An Ag dopant on a Ti site (AgTi) in tetragonal SrTiO3 (I4/mcm) (charge -1, spin 1, about C1 symmetry, nucleus: Ag with 6 O at 2.07 to 2.09 Å, part of the defect and with the most spin) was studied in r2SCAN on HSE06 geometries (remark: transition-metal guests' couplings missed their lab check; some of the distortion may be the host's own; the orbital term is left out, and may be large), where its anisotropic ¹⁰⁷Ag hyperfine constant b (A∥ = a + 2b) equals 0.29 MHz.

Ag on Zn's site next to Mg on Zn's site in wurtzite ZnO (P63mc) (charge +1, spin 1, about C1 symmetry, nucleus: Ag with 4 O at 2.08 to 2.13 Å, part of the defect and with the most spin) was studied in HSE06 (remark: transition-metal guests' couplings missed their lab check; the orbital term is left out, and may be large), where its anisotropic ¹⁰⁷Ag hyperfine constant b (A∥ = a + 2b) equals -4.32 MHz.

An Ag dopant on a Ga site (AgGa) in wurtzite GaN (P63mc) (charge +1, spin 3/2, about C3v symmetry, nucleus: Ag with 4 N at 2.14 Å, part of the defect and with the most spin) was studied in HSE06 (remark: transition-metal guests' couplings missed their lab check; the orbital term is left out, and may be large), where its anisotropic ¹⁰⁷Ag hyperfine constant b (A∥ = a + 2b) equals -0.24 MHz.

Ag on Sn's site in rutile SnO2 (P42/mnm) (charge 0, spin 1/2, about C2h symmetry, nucleus: Ag with 6 O at 2.02 to 2.17 Å, part of the defect and with the most spin) was studied in HSE06 (remark: transition-metal guests' couplings missed their lab check; the orbital term is left out, and may be large), where its anisotropic ¹⁰⁷Ag hyperfine constant b (A∥ = a + 2b) equals -24.3 MHz.